Y–Ti co-doped polar o-phase HfO2 (Pca2_1) with Y on 12.5% and Ti on 6.25% of cation sites, compensated by vacancies on 3.12% of O sites (stress-free, one quasi-random Hf26Y4Ti2O62 cell, uniform polarization reversal with the polar and spacer layers swapping roles) was studied in DFT (r2SCAN) (remark: the same calculation in r2SCAN+rVV10 missed its lab check; the polar phase is strongly distorted; real films switch at far lower fields), where its intrinsic coercive field from the maximum slope of the switching path, forward equals 18.5 MV/cm and its theoretical intrinsic coercivity from the steepest slope of the polarization-reversal path, backward equals 4.7 MV/cm. The reaction H2(g) + CH3* → H* + CH4(g) (exchange with a surface group; the molecule's H atom bonds to the surface group's C atom, and the rest of the molecule stays on the surface) at a surface Al atom on otherwise clean AlAs(110) (a neighbouring As bears H, 1.36 nm² cell) was studied in rev-vdW-DF2//r²SCAN+rVV10 (remark: not checked against measurements), where its reactant adsorption energy (negative if bound) equals -0.08 eV, its energy of reaction between isolated reactants and isolated products equals 0.13 eV, its energy of reaction from isolated reactants to adsorbed products, before any product desorbs equals -0.06 eV and its ΔE_des of the gaseous product equals 0.19 eV. An ordered monolayer of the thiol C12H26S (R-SH → RS* + ½ H2, R = dodecyl) on clean palladium (111) surface (4.36 molecules per nm², 2 per cell) was studied in optB88-vdW on rev-vdW-DF2 geometries (remark: this kind of calculation missed its lab check; r2SCAN+rVV10's magnetism here may be an artefact; such changes were mostly too negative; noisy by about 0.05 eV), where its work function shift ΔΦ on coating equals -1.66 eV. GaSb in F-43m (under a constant hydrostatic tension of 2 GPa, in shear on (111) along [11-2], other stresses relaxed, stress and strain counted from the hydrostatic state) was studied in RPBE (remark: not checked against measurements), where its ideal shear strength (first maximum of the true stress) equals 3.58 GPa and its critical engineering shear strain at the stress peak equals 35 %. Within DFT (r2SCAN), an iron dopant on a boron site in BN in F-43m, no. 216 (net spin 4 μB at charge +1 and 5 μB at charge 0, in a metastable form at charge +1) (remark: a lower electronic state was found) is found to have a mass-weighted displacement ΔQ between charge states +1 and 0 of 0.55 amu^½ Å and a ΔR_max between charge states +1 and 0 of 0.05 Å. Within rev-vdW-DF2, dissociation of adsorbed CH3N(CH3)CH2CHNCH2 into CH3N(CH3)CH2CHNCH* and H* on Al-terminated NiAl(100) (remark: not checked against measurements) is found to have a reaction energy relative to isolated adsorbed species, without coadsorbate interactions of -0.10 eV. Within r²SCAN+rVV10, the reaction Si-O + HCl → Si-Cl + H-O of one molecule with one Si-O bond in borophosphosilicate glass with three B and two P to 14 Si (modelled as Si28B6P4O75) (at one 1.6 Å bond picked as typical, with the attacked Si bonded to 4 O, and the leaving O to 2 Si at an angle of 138° to the bond) (remark: the glass is a bond-switching model; rough, as the saddle's unstable mode wasn't resolved; the attacked bond doesn't fully break) is found to have a ZPE of the transition state minus that of the free gas and the empty glass of 0.06 eV. Within DFT (r2SCAN), a Ga atom (with a share of the trapped electrons; neighbours O at 1.84, 1.85 and 1.95 Å; nearest metal Ga at 2.43 Å; 1.62 Å from the defect) at an O vacancy (charge 0; the missing O was bonded to 2 Ga and 2 Zn; nearest metals Ga at 1.6 Å, Ga at 1.8 Å, Zn at 2.5 Å, Zn at 2.6 Å and Zn at 2.8 Å) in amorphous Ga-Zn oxide (Ga:Zn = 2:1) (remark: not checked against measurements; a learned potential made the glass; with the core hole its sign may differ) is found to have a Ga 1s BE shift (initial state only) vs. mean Ga BE of the defect-free film of -0.20 eV and a Ga 1s binding energy shift in the initial-state approximation, relative to the same atom without the defect of 0.07 eV. Within HSE06 ΔSCF on r²SCAN+rVV10 geometries, a surface O atom (bonded to H and 2 Al, and to Al of the adsorbate; donating 2 H bonds to O; 0.1 Å above the adsorbate-free surface's top heavy atom) beside the adsorbed product of the step O-AlMe(OiPr)* + O3 → O-AlMe(OCMe2-OOOH)* (earlier: AlMe2(OiPr) monomer binds at O-H and loses Me as CH4) on hydroxylated α-Al2O3(0001), with 15.3 bridging OH per nm² (coverage 0.73 per nm²) (remark: its lab check passed, but had no case like this; the product may have lower forms) is found to have an O 1s binding energy (referenced to the vacuum level of the adsorbate-free surface, calibrated to one measured line) of 536.18 eV and an O 1s CLS relative to the substrate component of 2.02 eV. Within r²SCAN+rVV10, a zero-bias junction of FE Hf0.5Zr0.5O2(001) (Pca2_1) with Ti-terminated TiN(111) on both sides (8 cation planes thick, ordered alloy, rock-salt TiN strained to fit the film, abrupt single-domain model, polarization counted from cubic fluorite, with Ta in place of all the outermost cations and 1/2 O added for each outermost cation at its top interface, polarized away from the top interface, at the interface that the polarization points toward) (remark: not checked against measurements; the film became distorted at an interface; the film reconstructed here) is found to have a distance along the interface normal from the film's last cations to the 1st electrode layer of 2.64 Å, a buckling Δz of the first electrode plane of 0.18 Å, a QTAIM charge per unit area on the closer half of the electrode of 5.95 e/nm², a mean Bader charge on the outermost oxygen atoms of the film of -1.41 e and a maximum vertical offset Δz of the film's O from its outermost cations (positive toward the electrode) of 1.55 Å. Within TASK on r²SCAN geometries, AlP (F-43m) with Se on 3.12% of the P sites (7.6×10²⁰ cm⁻³) (periodic array of neutral dopants, at the undoped r2SCAN lattice, no spin-orbit coupling) (remark: not checked against measurements) is found to have a doping-induced shift of the lowest level of the split conduction band edge of -0.208 eV, a spectral weight of the lowest level formed by splitting of the conduction band edge Ec of 33 %, a dopant-induced shift of the second-lowest CBM sublevel of -0.014 eV and a spectral weight of the second-lowest sublevel of the split CBM of 67 %. Within rev-vdW-DF2//r²SCAN+rVV10, the reaction Zr* + 4 F* + SiBr4(g) → ZrF3Br(g) + SiFBr3(g) at the added Zr atom (originally bonded to 6 F) on β-ZrF4(100) slab with one ZrF4 unit added (1.54 nm² cell) (remark: r2SCAN+rVV10 missed its lab check on which materials etch) is found to have a ΔE_overall per atom removed of 1.09 eV.